Simulation summary

* Cu substituting for Al at the Σ5 (310)[001] symmetric tilt grain boundary in θ-CuAl2, areal solute density 1.1 atoms/nm²: r2SCAN (remark: not checked against measurements; may include another fault beside the boundary) segregation energy at the most favorable site relative to the corresponding bulk CuAl2 site, negative if segregating -0.58 eV